We ran GFN1-xTB (tight binding) on SnSi5Ge6 (Cm) (uniaxially strained by +2.4% along [100]) and found that its V/N is 24.1 Å³/atom.

When dinickel germanide (P63/mmc) (pressure: 3 GPa) is calculated with r2SCAN meta-GGA, the V/N is 11.3 Å³/atom.